Within optB86b-vdW on r2SCAN geometries, vacancy-mediated migration of Bi in tantalum nitride (TaN) [P-6m2, No. 187] (on N's site, paired with a vacancy of N) (remark: not checked against measurements; a structure wasn't relaxed in its final electronic state; activation energies built on it missed their lab check) is found to have an Em in the (001) plane of 4.26 eV, an upper bound on the barrier to 3D long-range migration, Em of 5.79 eV and a highest transition-state energy among the impurity hops, referenced to the ground-state impurity–vacancy complex of 3.56 eV.

Within HSE06, a F(O)-F(i) pair in baddeleyite (ZrO2) (charge +1, spin 1/2, on the O site with 3 Zr at a mean 2.09 Å, about C1 symmetry, nucleus: O with 1 F at 2.09 Å and 3 Zr at 2.16 to 2.29 Å, with the most spin) is found to have a ¹⁷O principal hyperfine coupling constant (smallest in magnitude) of 72.4 MHz, a ¹⁷O HFC principal value Aii (second largest in magnitude) of 72.8 MHz, a ¹⁷O HFC principal value Aii (greatest in magnitude) of -294 MHz and a core-polarization contribution to the ¹⁷O isotropic hyperfine coupling constant of 105 MHz.

Within r2SCAN+rVV10//rev-vdW-DF2, the reaction CH3C(C)NCCH2* → CH3CC* + CH2CN* on Al/Cu-terminated η2-CuAl(001) (axes b < c < a) (remark: not checked against measurements) is found to have an energy change of the surface reaction, each species adsorbed on its own of 0.11 eV.

The band of the twist of CH2 bonded to C and Ru (mixed with the rock of CH2 bonded to C and Ru; the lower in wavenumber of 2 such; one mode per cell) at the reacting site after the step Ru(dmbd)(CO)3 → Ru(dmbd)(CO)2* + CO* (dmbd = 2,3-dimethylbutadiene) on bare Mo(110) surface (1.1 nm² cell) was studied in r2SCAN+rVV10 (remark: the product may have lower forms), where its relative weight of the specified vibration in the band equals 54 %.

Within HSE06 ΔSCF on r2SCAN+rVV10 geometries, a Zn atom (in HOZn; bonded to O, and to 3 O of the surface) of the adsorbed product of the step O-ZnEt* + H2O → O-Zn(OH)* + C2H6 (earlier: ZnEt2 binds at O-H and loses Et as C2H6) on hydroxyl-terminated beta-Ga2O3 (010) surface carrying 5.8 OH/nm² at terminal sites and 5.8 OH/nm² at bridging sites (coverage 0.73 per nm²) (remark: not checked against measurements; the product may have lower forms) is found to have a Zn 2p3/2 core-level binding-energy shift relative to Zn with 2 C neighbours in gaseous DEZ of -1.03 eV.

An O atom (neighbours Ga at 1.84 Å (which has 4 O), Ga at 1.89 Å (4 O), Ga at 1.95 Å (5 O); 2.71 Å from the defect) at an O vacancy (charge 0; the missing O was bonded to 3 Ga; nearest metals Ga at 1.5 Å, Ga at 1.8 Å, Ga at 2.4 Å, Ga at 2.9 Å and In at 3.6 Å) in amorphous In-Ga oxide (In:Ga = 1:5) was studied in r2SCAN (remark: not checked against measurements; a learned potential made the glass; with the core hole its sign may differ), where its initial-state O 1s core-level binding energy shift relative to the O average in the defect-free film equals 1.08 eV and its initial-state ΔBE(O 1s) vs. the same atom without the defect equals 0.45 eV.

Within optB88-vdW//rev-vdW-DF2, the reaction Al(acac)Cl2* → Al(acac)Cl* + Cl* on Al/Cu-terminated θ-CuAl2(101) (acac: acetylacetonate) (remark: the same calculation in rev-vdW-DF2 missed its lab check; no saddle, as the path falls straight to the products; the top lies below the separated reactants or products) is found to have a peak energy of the proposed reaction pathway with respect to the adsorbed reactant of -0.01 eV and an apparent activation energy along the proposed path, relative to the reactant in the gas phase of -1.27 eV.

Within r2SCAN+rVV10, the etch step (*N)2(*NH)SiF + HCl(g) → (*N)(*NH)SiClF + *NH (HCl breaking the Si-N back bond (to *N)) on β-Si3N4(0001) at surface densities of 6.0 F nm⁻² and 6.0 NH nm⁻² (1.50 nm² cell) (remark: this method missed its lab check on barriers; a higher saddle may lie on the way; the saddle covers only a later part of the step) is found to have an activation energy from the adsorbed state of 1.68 eV, an ETS (relative to separated reactants) of 1.41 eV and a ΔE‡_overall (maximum of Ej − Ei with state j after state i) of 1.68 eV.

Within ωB97X-D3(BJ), the first-order saddle point along the gas-phase silylation pathway from NiCl2 + Si2Cl6 to Ni(SiCl3)Cl + SiCl4 (singlet path) (remark: spin-contaminated) is found to have a length of the breaking Ni–Cl bond of 2.14 Å, a Ni-Cl Mayer bond order (breaking bond) of 0.96, a Si–Si distance of the bond being broken of 2.62 Å, a MBO of the breaking Si–Si bond of 0.49, a r_Ni–Si (forming bond) of 2.36 Å and a Ni–Si Mayer bond order (forming bond) of 0.45.

Within rev-vdW-DF2, an ordered monolayer of the amine C12H27N (R-NH2 → RNH2*, R = dodecyl) on pristine Al(111) (4.15 molecules per nm², 2 per cell) (remark: this kind of calculation missed its lab check) is found to have a coating thickness t (highest atom of the surface before coating to highest atom of the monolayer, H ignored) of 12.7 Å.

Within RPBE + transition-state theory with a kT/h prefactor, a Ga dangling bond (backed by three N) near the interface of Al2O3 on Al0.25Ga0.75N(0001) (0.9 Å into the Al0.25Ga0.75N from interface 1, the Ga face, (0001), of Al0.25Ga0.75N against Al2O3, total charge 0, reaction: among the atoms of Ga-F + H2O, a step that breaks Ga-F, O-Al, Al-F and O-H and forms O-H, Al-O and Al-F) (remark: one path at one site in one model; a more direct path may be much lower; the reactants have a lower arrangement; not checked against measurements) is found to have an order of magnitude, log10(k/s⁻¹), of the forward rate with zero-point vibrational energy correction at 125 °C of 2.2 and an order of magnitude, log10(k/s⁻¹), of the forward rate with zero-point vibrational energy correction at 400 °C of 6.8.

Within LAK on r2SCAN geometries, an O atom (neighbours Ga at 1.91 Å (which has 4 O), Ga at 1.94 Å (4 O), Zn at 2.04 Å (4 O), In at 2.28 Å (5 O); 3.13 Å from the defect) at an O vacancy holding one H (charge +1; as H on metal; the missing O was bonded to 2 In and 2 Zn; nearest metals In at 1.9 Å, Zn at 2.0 Å, Zn at 2.2 Å, In at 3.0 Å and Ga at 3.0 Å) in a-InGaZnO (In:Ga:Zn = 1:1:4) (remark: such values missed their lab check; a learned potential made the glass) is found to have a ¹⁷O quadrupolar coupling constant C_Q of -2.52 MHz and an asymmetry ηQ of the quadrupole coupling tensor of 0.64.